{"formula": "bulk Cu2O crystal", "sg": "Pn-3m", "case": "etch reaction 1/2 Cu2O(s) + HCl(g) + CO(g) → CuCl(CO)(g) + 0.5 H2O(g)", "xc": "HSE06-D3(BJ)//r²SCAN+rVV10", "remark": "only r2SCAN+rVV10 has a lab check's verdict", "ΔE_overall per atom removed [eV]": -0.26}
{"formula": "GaAs", "case": "Va_Ga-mediated Hf_Ga diffusion, path: the lowest for long-range travel, charge -2", "xc": "HSE06", "remark": "a rival form or path lies close; the same calculation in r2SCAN missed its lab check", "lowest principal value of the migration dipole tensor, P_saddle − ⟨P_ground⟩ with the ground state averaged over its orientations (positive when it dilates the lattice) [eV]": -3.5, "middle principal value of the elastic dipole difference between the transition state and the orientational average of the ground state, positive for expansion [eV]": 0.9, "highest principal value of the activation elastic dipole tensor (saddle point minus orientation-averaged ground state, positive for expansion) [eV]": 4.7}
{"formula": "fluorinated (-111) face of monoclinic-phase HfO2 carrying 18.3 fluorine atoms per square nanometer", "case": "surface Hf atom (bonded to 4 F and 4 O; 2.2 Å below the adsorbate-free surface's top heavy atom) beside intact adsorbed ZnEt2, surface concentration Γ = 0.76 nm⁻²", "xc": "r²SCAN on r²SCAN+rVV10 geometries", "remark": "the surface is metastable, as it has a lower form; a bond of the surface opens", "ground-state q_Bader(Hf) [e]": 2.73}
{"formula": "NbN", "sg": "Fm-3m", "case": "pulled along [111] under a steady isostatic pressure of 8 GPa, otherwise free to deform, stress and strain zeroed after pressurization", "xc": "r2SCAN", "remark": "in r2SCAN the structure is unstable, or nearly so, even before it's strained", "ΔH at tensile strain ε = 40% [meV per atom]": 1047.6, "ΔH at tensile strain ε = 42.5% [meV per atom]": 1187.4, "ΔH at tensile strain ε = 45% [meV per atom]": 1331.5, "ΔH at tensile strain ε = 47.5% [meV per atom]": 1478.4, "ΔH at tensile strain ε = 50% [meV per atom]": 1626.5, "ΔH at tensile strain ε = 52.5% [meV per atom]": 1775.0}
{"formula": "attack of NH2O⁻ on SiF3-CH2SiH3 (a cluster representing SiC or SiCO) with Si–C cleavage in water", "case": "plus 3 explicit H2O, etchant conc. 1 M, proceeding associatively", "xc": "DLPNO-CCSD(T)/CBS//B3LYP-D4 plus ωB97M-V/SMD solvation", "remark": "this method missed its lab check", "overall free-energy barrier ΔG‡ (25 °C, largest climb from the reactants or any earlier minimum, even an off-pathway one) [kJ/mol]": 139.2, "common logarithm of the transition-state theory (TST) rate per bond per second in 1 molar etchant at 25 °C": -11.6}
{"formula": "zircon-type HfSiO4", "case": "Co incorporated on the Hf sublattice (CoHf), charge -2, spin 3/2, about Cs symmetry, nucleus: Hf with 8 O at 2.04 to 2.33 Å, 3.5 Å from the atom with the most spin", "xc": "r²SCAN on HSE06 geometries", "N↑ − N↓ in the atom's Voronoi cell [electrons]": 0.001}
{"formula": "amorphous In-Ga mixed oxide with a molar In-to-Ga ratio of 1:2", "case": "O atom (bonded to 3 In and 1 Ga; 3.61 Å from the defect) at interstitial H (charge +1; as a hydroxyl; nearest metals Ga at 2.3 Å, Ga at 2.4 Å, In at 2.5 Å, Ga at 3.0 Å and In at 3.0 Å)", "xc": "r2SCAN", "remark": "not checked against measurements; a learned potential made the glass; without the cell's charged background, about 0.2 eV higher per unit of positive charge; with the core hole its sign may differ", "initial-state ΔBE(O 1s) vs. the O mean in the defect-free film [eV]": -0.16, "O 1s BE shift (initial state only, same atom, defective minus pristine) [eV]": 0.06}
{"formula": "a-In–Ga–Zn–O with cation ratio In:Ga:Zn = 2:3:1", "case": "Ga atom (neighbours O at 1.80, 1.81 and 1.93 Å; H at 1.65 Å; nearest metal Ga at 3.01 Å; 1.65 Å from the defect) at an O vacancy holding one H (charge +1; as H on metal; the missing O was bonded to 1 In, 2 Ga and 1 Zn; nearest metals Ga at 1.8 Å, Zn at 2.2 Å, In at 2.4 Å, Ga at 3.1 Å and Zn at 3.5 Å)", "xc": "LAK on r²SCAN geometries", "remark": "such values missed their lab check; a learned potential made the glass; includes a lasting rearrangement of the glass", "⁷¹Ga quadrupole coupling constant (C_Q) [MHz]": -29.7, "quadrupolar asymmetry": 0.38}
{"formula": "amorphous indium silicon oxide (In:Si = 14:1 in atomic ratio) with interstitial hydrogen", "case": "E_F at CBM, ½H2 as reference state, 152-atom structure no. 5", "xc": "DD-PBE0", "remark": "a learned potential made the glass; the activation energy is too high, to judge by measurements on In-Ga-Zn oxides", "E_f + E_m (lowest formation energy, long-range migration barrier), q = +1 [eV]": 0.00}
{"formula": "ZnSe", "case": "Ti incorporated on the Zn sublattice (TiZn), energetically preferred configuration in each charge state", "xc": "HSE06", "remark": "not checked against measurements", "relaxation volume (charge state +1, electron reservoir at the VBM) [Å³]": 9.2, "relaxation volume (charge state +1, electron reservoir at the CBM) [Å³]": 20.8, "lower bound over defect orientations of the formation energy change per unit tensile biaxial strain in the (001) plane, charge +1, Fermi level at VBM [meV/%]": -36, "largest (most positive) strain derivative of the formation energy among defect orientations, (001) biaxial tension, charge state +1, Fermi level at the valence band maximum [meV/%]": -19, "strain sensitivity of the defect formation energy under [110] uniaxial tensile stress, signed minimum over orientations (q = +1, Fermi level at VBM) [meV/%]": -18, "max ∂E_form/∂ε for [110] uniaxial stress, tension positive, maximum taken over orientations, charge state q = +1, ε_F = VBM [meV/%]": -9}
{"formula": "PtAl2", "sg": "Fm-3m", "case": "Ta incorporated on the Pt sublattice (TaPt)", "xc": "r2SCAN", "remark": "not checked against measurements", "solution energy of Ta relative to bulk Ta and bulk Pt [eV]": 5.25}
{"formula": "α-cristobalite SiO2(101) with a single-silanol density of 4.9 nm⁻²", "case": "reaction O-H* + B(OMe)3 → O-B(OMe)2* + MeOH (first ligand exchange), slab area 1.63 nm² per cell", "xc": "HSE06-D3(BJ)//r²SCAN+rVV10", "calculated electronic gap of the thin slab model with its surface states prior to the reaction step [eV]": 7.75, "vacuum-referenced highest occupied level of the unreacted slab [eV]": -9.19, "E_LUMO of the slab vs. vacuum (before the step) [eV]": -1.44, "calculated HOMO–LUMO gap of the thin slab at the TS (including surface states) [eV]": 6.56, "calculated thin-slab band gap with surface states for the product surface after any gaseous product has desorbed [eV]": 7.15, "top of the slab's occupied states referenced to vacuum after the step once any gaseous product has left [eV]": -8.24}
{"formula": "the reaction CoCp(CO)* → Co(CO)* + (Cp)* on Co/Si-terminated CoSi2(110)", "xc": "rev-vdW-DF2", "remark": "this method missed its lab check; the path may rise further; only an estimate, as no saddle converged", "E_a from the adsorbed reactant [eV]": 1.67}
{"formula": "the aqueous cleavage of the In-N bond of In(OH)F(H2O)-NHIn(OH)2(H2O) (a cluster model of InN) by water", "case": "3 further explicit waters, in pure water, hydrolysis", "xc": "LC-ωPBE-D3(BJ)/SMD//B3LYP-D4", "remark": "this method missed its lab check; the change with temperature is unreliable; the metal has fewer neighbors than in many solids, so may react far more easily than its film; the metal may hold too few waters; ωB97M-V's barriers on metals are below measured ones; forms with a further bridge, which can be much lower, were left out", "decadic logarithm of the Eyring–Polanyi rate per bond in s⁻¹ at 80 °C in neat water": 3.2}
{"formula": "the reaction acac* → CH3CCHC(CH3)O* + O* on Al/Cu-terminated θ-CuAl2(101)", "case": "acac: acetylacetonate", "xc": "r²SCAN+rVV10//rev-vdW-DF2", "remark": "the same calculation in rev-vdW-DF2 missed its lab check", "E_a from the adsorbed reactant [eV]": 0.46}
{"formula": "Re(0001) with 3.8 O per nm² on its terrace", "case": "etch step *ReO2 + *O → ReO3(g) (the Re is an adatom, and takes O from the terrace), 1.05 nm² cell", "xc": "r²SCAN+rVV10", "remark": "not checked against measurements", "energy of reaction to the adsorbed products, desorption energy not included [eV]": 0.74, "energy of reaction forming the adsorbed product, lowest-energy structure found [eV]": 0.50}
{"formula": "bare Ir(111) surface", "case": "ordered monolayer of the amine C12H27N (R-NH2 → RNH2*, R = dodecyl), molecular coverage 5.24 nm⁻², 1 per periodic cell", "xc": "rev-vdW-DF2", "number of gauche torsions along the tails, N_g [per cell]": 0, "number of adsorbate–surface bonds averaged over the molecules [per molecule]": 1, "bond length between the molecule's anchoring N atom and the substrate Ir [Å]": 2.18}
{"formula": "amorphous Ga-Zn oxide (Ga:Zn = 1:2)", "case": "O atom (bonded to 1 Ga and 3 Zn; to 1 Ga and 2 Zn without the defect; 2.79 Å from the defect) at interstitial H (charge -1; as a hydroxyl; nearest metals Zn at 2.2 Å, Zn at 2.4 Å, Zn at 2.5 Å, Zn at 2.6 Å and Zn at 2.7 Å)", "xc": "LAK on r²SCAN geometries", "remark": "such values missed their lab check; a learned potential made the glass; metals trap two of the electrons, and in HSE06 such forms are almost never as stable as charge +1; includes a lasting rearrangement of the glass", "¹⁷O QCC (C_Q) [MHz]": -3.11}
{"formula": "T-phase (P4mm) BaTiO3 (001) layer between two grounded Al (001) contacts", "case": "16 cation planes thick, ending in TiO2 below and BaO above, fcc Al strained to fit the film, started as one domain, polarized away from the top interface", "xc": "LDA on r²SCAN+rVV10 geometries", "remark": "not checked against measurements; an electrode reconstructed; carriers spilled into the film in r2SCAN+rVV10, so barriers and fields reflect a pinned band edge, not the interface", "out-of-plane electric field E_z inside the film (negative if antiparallel to P) [MV/cm]": 1.0}
{"formula": "clean Al(111) surface", "case": "band of the antisymmetric C-H stretch of CH3 bonded to N (4 modes per cell) at the reacting site before the step SiMe3* → SiMe2* + Me* (earlier: SiMe3(NMe2) dissociates at its bond to NMe2), supercell cross-section 1.1 nm²", "xc": "r²SCAN+rVV10", "remark": "such values missed their lab check in r2SCAN+rVV10", "harmonic wave number of the lowest-energy mode in the band [cm⁻¹]": 3035, "maximum harmonic wavenumber among the band's modes [cm⁻¹]": 3067}
{"formula": "an N vacancy near the interface of SiO2 on the polar faces of GaN", "case": "1.3 Å into the GaN from interface 1, the Ga face, (0001), of GaN against SiO2", "xc": "HSE06", "remark": "one site in one model; the defect moves or rebonds away from this site; includes a wider rearrangement of the stack; an unsure charge correction; this method missed its lab check", "Fermi level position above the GaN VBM where the stable charge state changes between +3 and +1 [eV]": 2.10}
{"formula": "N on O's site near the interface of amorphous Al2O3 on amorphous In3GaZn2O8", "case": "6.9 Å into the amorphous In3GaZn2O8 from interface 1", "xc": "HSE06", "remark": "one site in one model; a metastable level; this method missed its lab check", "E_t − E_v (0/-1), a-In3GaZn2O8 [eV]": 1.02}
{"formula": "a-In–Ga–Zn–O with cation ratio In:Ga:Zn = 4:1:1", "case": "Zn atom (bonded to 5 O; 3.50 Å from the defect) at interstitial H (charge +1; as a hydroxyl; nearest metals In at 2.5 Å, In at 2.6 Å, In at 2.6 Å, In at 2.7 Å and Ga at 2.8 Å)", "xc": "LAK on r²SCAN geometries", "remark": "such values missed their lab check; a learned potential made the glass; the sign means little, as η is near 1", "electric quadrupole interaction constant C_Q(⁶⁷Zn) [MHz]": -18.8}
{"formula": "atomic F adsorbed on Si-terminated TaSi2(10-12) precovered with 15.7 Si per nm²", "case": "1.53 nm² cell", "xc": "optB88-vdW//rev-vdW-DF2", "remark": "the same calculation in rev-vdW-DF2 missed its lab check on clean surfaces; the layer has a lower arrangement that the search missed; the layer is metastable", "ΔE_ads (negative for stable adsorption) [eV]": -5.50}